First-principles data

NaCuO (space group I4/mmm, tetragonal) (+1% biaxial strain in the (001) plane) was studied in MACE-MPA-0 (machine-learned potential), where its energy relative to the unstrained cell equals 0.993 meV/atom and its mean in-plane stress, positive in tension equals 0.982 GPa. Within WC, MgZnO₂ (space group P3m1, trigonal) (+1% biaxial strain in the (0001) plane) is found to have an energy relative to the unstrained cell of 1.218 meV/atom and a mean in-plane stress, positive in tension of 1.453 GPa. SrZrSi2 (space group Amm2) (+1% biaxial strain in the (001) plane, other dimensions held) was studied in DFT-PBE (remark: doubtful: it includes the strain energy of another functional's geometry), where its energy relative to the unstrained cell equals -4.715 meV/atom. K₂SeBr₆ (space group Fm3̄m, cubic) (+1% uniaxial strain along [110], other dimensions held) was studied in PET-OMat-S (machine-learned potential), where its energy relative to the unstrained cell equals 0.149 meV/atom and its uniaxial stress, positive in tension equals 0.146 GPa. Al3PAs2 (space group I-4m2) (+1.5% uniaxial strain along [100]) was studied in PET-MAD-S 1.6+D3(BJ) (machine-learned potential), where its energy relative to the unstrained cell equals 1.599 meV/atom and its uniaxial stress, positive in tension equals 1.598 GPa. Within PET-MAD-S 1.6+D3(BJ) (machine-learned potential), Ga₄TeSe₂S (space group R3m, rhombohedral) (-1.5% uniaxial strain along [11-20]) is found to have an energy relative to the unstrained cell of 1.487 meV/atom and a uniaxial stress, positive in tension of -1.318 GPa. Cd₅Zn₅S₂Te₈ (space group Cm, monoclinic) (+1% biaxial strain in the (100) plane) was studied in Stillinger-Weber (force field), where its energy relative to the unstrained cell equals 1.741 meV/atom and its mean in-plane stress, positive in tension equals 0.946 GPa. Within SevenNet-0 (machine-learned potential), ScInO3 (space group R32) (+3% biaxial strain in the (0001) plane, other dimensions held) is found to have an energy relative to the unstrained cell of 27.04 meV/atom and a mean in-plane stress, positive in tension of 10.82 GPa. Within SevenNet-l3i5 (machine-learned potential), Ag₂Cu₃ (space group R3̄m, rhombohedral) (+2.25% shear strain between [1-100] and [0001]) is found to have an energy relative to the unstrained cell of 0.572 meV/atom and a shear stress of 0.556 GPa. Within DFT-PBEsol, a free-standing 2D crystal of MgCdCl₄ (+4% uniaxial strain in its plane, at right angles to a shortest lattice vector, other dimensions held) is found to have an energy relative to the unstrained cell of 5.353 meV/atom and a uniaxial stress, positive in tension of 1.267 N/m. Within PET-OMat-S (machine-learned potential), GeSi₅N₈ (space group Pm, monoclinic) (+1% uniaxial strain along [100]) is found to have an energy relative to the unstrained cell of 0.919 meV/atom and a uniaxial stress, positive in tension of 2.751 GPa. zincblende HgSe (-1.2% biaxial strain in the (111) plane) was studied in MACE-MPA-0 (machine-learned potential), where its energy relative to the unstrained cell equals 2.067 meV/atom and its mean in-plane stress, positive in tension equals -0.889 GPa. alpha-CsCl (space group Pm3̄m, cubic) (+0.5% biaxial strain in the (001) plane) was studied in DFT (LDA), where its energy relative to the unstrained cell equals 0.222 meV/atom and its mean in-plane stress, positive in tension equals 0.246 GPa. B1 NbC (-4.5% biaxial strain in the (111) plane) was studied in MACE-MPA-0 (machine-learned potential), where its energy relative to the unstrained cell equals 83.92 meV/atom and its mean in-plane stress, positive in tension equals -27.07 GPa. Within PET-MAD-S 1.6 (machine-learned potential), SrCaCd4Bi4 (space group P2/m) (+1.5% biaxial strain in the (001) plane) is found to have an energy relative to the unstrained cell of 2.946 meV/atom and a mean in-plane stress, positive in tension of 0.970 GPa. Within DFT-PBEsol, TiWO₅ (space group Pmn2₁, orthorhombic) (+1% biaxial strain in the (010) plane) is found to have an energy relative to the unstrained cell of 2.921 meV/atom and a mean in-plane stress, positive in tension of 3.867 GPa. NbO₂ (space group I4₁/a, tetragonal) (-1.6% uniaxial strain along [001]) was studied in DFT-PBEsol, where its energy relative to the unstrained cell equals 2.749 meV/atom and its uniaxial stress, positive in tension equals -4.598 GPa. wurtzite GaP (+4.5% biaxial strain in the (11-20) plane, other dimensions held) was studied in GFN1-xTB (tight binding), where its energy relative to the unstrained cell equals 42.50 meV/atom and its mean in-plane stress, positive in tension equals 6.049 GPa. Pb₂ZrSnO₆ (space group Amm2, orthorhombic) (-2.25% biaxial strain in the (100) plane) was studied in PET-OMAD-S (machine-learned potential), where its energy relative to the unstrained cell equals 13.49 meV/atom and its mean in-plane stress, positive in tension equals -7.235 GPa. orthorhombic ZnGeN₂ (space group Pna2₁, orthorhombic) (-1.5% biaxial strain in the (001) plane) was studied in PET-OMat-S (machine-learned potential), where its energy relative to the unstrained cell equals 6.299 meV/atom and its mean in-plane stress, positive in tension equals -5.882 GPa. Within MACE-MPA-0+D3(BJ) (machine-learned potential), AgNbS₃ (space group R3c, rhombohedral) (+3.6% uniaxial strain along [1-100]) is found to have an energy relative to the unstrained cell of -8.618 meV/atom and a uniaxial stress, positive in tension of 2.613 GPa. Within DFT (r2SCAN), B2 LuAu (space group Pm3̄m, cubic) (+3% biaxial strain in the (001) plane, other dimensions held) (remark: doubtful) is found to have an energy relative to the unstrained cell of 23.57 meV/atom. CoAg₃Cu₂Sn₆ (space group P3̄m1, trigonal) (+1% uniaxial strain along [11-20]) was studied in PET-OMat-S (machine-learned potential), where its energy relative to the unstrained cell equals 0.134 meV/atom and its uniaxial stress, positive in tension equals 0.211 GPa. Within MACE-MPA-0 (machine-learned potential), wurtzite AlSb (-1.2% biaxial strain in the (0001) plane) is found to have an energy relative to the unstrained cell of 2.864 meV/atom and a mean in-plane stress, positive in tension of -1.295 GPa. Within DFT-PBEsol, WMo₃ (space group P2/m, monoclinic) (-1.2% uniaxial strain along [001]) (remark: doubtful) is found to have an energy relative to the unstrained cell of 2.533 meV/atom. Within SevenNet-0 (machine-learned potential), Pb₂InNbO₆ (space group Amm2, orthorhombic) (+1% biaxial strain in the (100) plane) is found to have an energy relative to the unstrained cell of 0.802 meV/atom and a mean in-plane stress, positive in tension of 0.812 GPa. Within DFT-PBE, MnCoB₈ (space group P2/m, monoclinic) (+3% biaxial strain in the (001) plane, other dimensions held) (remark: doubtful) is found to have an energy relative to the unstrained cell of 20.84 meV/atom. Within DFT-PBEsol, a sheet of HfSn3Se6S2 (+1.5% biaxial strain in its plane) is found to have an energy relative to the unstrained cell of 3.864 meV/atom and a mean in-plane stress, positive in tension of 1.084 N/m. Within PET-OMAD-S (machine-learned potential), cubic ZrN (+2% biaxial strain in the (001) plane) is found to have an energy relative to the unstrained cell of 15.99 meV/atom and a mean in-plane stress, positive in tension of 10.42 GPa. Within RPBE, body-centered tetragonal ZnO (+2% uniaxial strain along [001], other dimensions held) is found to have an energy relative to the unstrained cell of 2.965 meV/atom and a uniaxial stress, positive in tension of 3.730 GPa. Within PET-OMat-S (machine-learned potential), Zr₂Mo₅CrN₈ (space group P2/m, monoclinic) (+3.6% biaxial strain in the (001) plane) is found to have an energy relative to the unstrained cell of 33.60 meV/atom and a mean in-plane stress, positive in tension of 13.38 GPa. Within PET-OMat-S+D3(BJ) (machine-learned potential), InAlSn2O6 (space group R3) (+1% biaxial strain in the (0001) plane) is found to have an energy relative to the unstrained cell of 2.084 meV/atom and a mean in-plane stress, positive in tension of 2.691 GPa.